Computed values

crystal; system; functional; remark; initial-state O 1s binding-energy shift (relative to its element's mean in the defect-free film) [eV]; initial-state O 1s binding-energy shift (relative to the same atom without the defect) [eV]
amorphous form of InGaZnO₄; "O atom (bonded to 1 Ga and 2 Zn; to 1 In, 1 Ga and 2 Zn without the defect; 3.02 Å from the defect) at an O vacancy (charge 0; the missing O was bonded to 1 Ga and 2 Zn; nearest metals Ga at 1.5 Å, Zn at 1.5 Å, Zn at 2.2 Å, Ga at 3.2 Å and Ga at 3.6 Å)"; DFT (r2SCAN); "not checked against measurements; a learned potential made the glass; with the core hole its sign may differ"; 0.04; -0.03